Simulation summary

Calculations on SrGeSe2 in Pmc2_1 with r2SCAN + SOC (remark: The undoped crystal's own electrons and holes change the coefficient by 10 μV/K or more up to 10¹⁸ per cm³ at 900 K, and the second set's often at heavier doping and lower temperature too. Those values hang on the gap, and on giving electrons and holes the same relaxation time. r2SCAN usually makes a gap too narrow. HSE06 gives these bands a gap of 1.07 eV) yield an undoped Seebeck coefficient at 600 K in the density-of-states scattering model of -633 μV/K and an undoped Seebeck coefficient at 900 K in the density-of-states scattering model of -481 μV/K.
With r²SCAN, we obtain for Zr5Ge3N in P63/mcm a SC transition temperature (mu star = 0.10) of 0.78 K and a SC transition temperature (mu star = 0.16) of 0.11 K.
Calculations on BeZn4S5 in I-4m2 (at 300 K) with r²SCAN yield a frequency at 50% cumulative lattice thermal conductivity for 100 nm grains of 76 cm-1 and a frequency at 90% cumulative lattice thermal conductivity for 100 nm grains of 166 cm-1.
Calculations on CoFe15 in Pm-3m with r²SCAN yield an rms atomic displacement of iron per Cartesian direction at 0 K of 0.039 angstrom and an rms atomic displacement of cobalt per Cartesian direction at 0 K of 0.038 angstrom.
With r²SCAN, we obtain for pyrite-type MgSe2 (at 300 K) a third- to second-order force ratio F3/F2 in percent at classical thermal displacements of 20, a 100 × τ_4ph⁻¹/τ_total⁻¹ for heat-carrying modes of 9 and a wave-like tunneling share of κL in percent of 2.
With r²SCAN, we obtain for GaAl2P3O12 in C2 a maximum Pockels coefficient r_max of 0.72 pm/V, a largest product of the cubed refractive index and the Pockels coefficient of 2.71 pm/V and a max. EO figure of merit n³r/εr (εr parallel to the field) of 0.56 pm/V.
With HSE06 + SOC, we obtain for free carriers (electrons) in spinel Sc2ZnO4 a thermopower at 900 K for a doping level of 1e+18 cm⁻³ of -539 μV/K, a thermopower at 900 K for a doping level of 1e+19 cm⁻³ of -343 μV/K and a thermopower at 900 K for a doping level of 1e+20 cm⁻³ of -161 μV/K.
With r²SCAN, we obtain for Cu3AsSe4 in I-42m (at 300 K) a third- to second-order force ratio F3/F2 in percent at classical thermal displacements of 25, a 100 × τ_4ph⁻¹/τ_total⁻¹ for heat-carrying modes of 14 and a wave-like tunneling share of κL in percent of 3.
With r2SCAN + SOC, we obtain for free carriers (electrons) in V2Ba2O7 in C2/m a thermopower at 900 K for a doping level of 1e+18 cm⁻³ of -820 μV/K, a thermopower at 900 K for a doping level of 1e+19 cm⁻³ of -622 μV/K, a thermopower at 900 K for a doping level of 1e+20 cm⁻³ of -424 μV/K and a thermopower at 900 K for a doping level of 1e+21 cm⁻³ of -224 μV/K.
With HSE06 + SOC, we obtain for holes in Cu2Al2SeS3 in C2 a thermopower at 600 K for a doping level of 1e+18 cm⁻³ of 678 μV/K, a thermopower at 600 K for a doping level of 1e+19 cm⁻³ of 481 μV/K, a thermopower at 600 K for a doping level of 1e+20 cm⁻³ of 296 μV/K and a thermopower at 600 K for a doping level of 1e+21 cm⁻³ of 158 μV/K.
Calculations on AgI in P6_3mc with r2SCAN+rVV10 yield an rms atomic displacement of silver per Cartesian direction at 0 K of 0.056 angstrom and an rms atomic displacement of iodine per Cartesian direction at 0 K of 0.048 angstrom.
With r²SCAN, we obtain for L21 InAu2Ho a phonon cutoff energy of 17 meV.